Calculated properties

At the r²SCAN level, Zr$_5$AuZn$_4$ in #123 shows a states at the Fermi level per eV per atom of its element (Zr 4d) of 0.59, a states at the Fermi level per eV per atom of its element (Au 5d) of 0.14 and a states at the Fermi level per eV per atom of its element (Zn 3d) of 0.007.
According to r²SCAN, Y3Ag3Ga8 in Immm has an absorption of a small sphere in water (400 to 700 nm) of 10 μm²/μm³ and an absorption of a small sphere in water (700 to 1350 nm) of 3.6 μm²/μm³.
According to r²SCAN, Sr$_2$PuHfN$_4$ in #10 has a magnetic moment of 0.50 μB per atom.
At the r²SCAN level, YPd$_2$Ge$_2$ in #129 shows a field gradient Vzz (Y) of 2.40 ×10²¹ V/m² and a field gradient's asymmetry (Y) of 0.00.
At the r2SCAN+U shifted to the HSE06 gap level, LiFe(SeO4)2 in C2/m shows a refractive index at long wavelengths of 1.86, an electronic permittivity of 3.45, a refractive index at 589 nm of 1.91, a birefringence at long wavelengths of 0.017, a birefringence at 589 nm of 0.018 and a Abbe number of 23.
At the r2SCAN+U level, CrMoF6 in R-3 shows a site moments (Cr) of 2.38 μB and a site moments (Mo) of -1.75 μB.
According to r2SCAN+rVV10, K$_3$YBi$_2$Se$_6$ in #12 has a formation energy of -1.30 eV per atom.
According to r²SCAN, Ce$_5$CmN$_6$ in #12 has a formation energy of -1.68 eV per atom.
At the r2SCAN+U level, Ra$_2$NiWO$_6$ in #225 shows a distance to the next valence band of its spin of 0.00 eV.
At the r²SCAN level, Ca$_2$GaRhO$_6$ in #14 shows a nearest neighbours (Rh–O) of 1.95 Å, a nearest neighbours (Ga–O) of 1.96 Å and a nearest neighbours (Ca–O) of 2.30 Å.
According to r²SCAN, Ni$_6$CuGa$_5$ in #65 has an electrons per atom (filled shells, Ga 4p) of 2.5 and a band centre from the Fermi level (filled shells, Ga 4p) of -4.63 eV.
At the r2SCAN+rVV10 level, RaPb$_2$Br$_6$ in #162 shows an electron mass (in the ab plane) of 0.44 m_e and an electron mass (along c) of 0.93 m_e.